crystal & symmetry & system & lab value & method & remark & result \\
\hline
AlIn$_3$PAsSb$_2$ & Amm2, no. 38 & - & - & r²SCAN+rVV10 & doubtful: it includes the strain energy of another functional's geometry & formation energy -0.3 eV/atom \\
Ag$_5$Sn & Cmmm, no. 65 & (010)-oriented surface, 18.1 Å thick film & - & r2SCAN meta-GGA & - & mean distance to the nearest neighbour 2.903 Å; distance between the film's outermost nuclei 16.13 Å; shortest distance between two atoms 2.875 Å \\
Cu$_8$Si & I4/mmm, no. 139 & - & - & r²SCAN+D3(BJ)-ATM & - & formation energy 0.0 eV/atom \\
Co$_2$Pd$_2$Ni & R3m, no. 160 & (11-20)-oriented surface, 5.2 Å thick film & - & HSE06 hybrid DFT & doubtful: it includes the strain energy of another functional's geometry & surface energy 1.4 J/m2 \\
SrPd$_2$Al & Pmmn, no. 59 & (010)-oriented surface, 10.3 Å thick film & - & DFT-LDA & - & surface energy 1.5 J/m2 \\
Mg$_2$Zn$_3$Se$_2$Te$_3$ & R3m, no. 160 & (11-20)-oriented surface, 6.4 Å thick film & - & EV93 & - & ionization energy 5.1 eV \\
Ni2B & Fm-3m & (111) surface, 8.3 Å film & bulk Ni2B (I4/mcm): band gap = 0 eV (metallic, no gap) & vdW-DF2 & - & calculated band gap 0.0 eV \\
D019 WIr$_3$ & - & - & - & r²SCAN-L & doubtful: it includes the strain energy of another functional's geometry & formation energy -0.3 eV/atom \\